- Ca3Ni8ScO16 [Pm]: DFT-r2SCAN crystal density 5.50 g/cm3, energy relative to competing phases 16 meV atom⁻¹, cohesive energy (E_coh) 5.13 eV/atom, DOS(E_F) 0.26 per eV per atom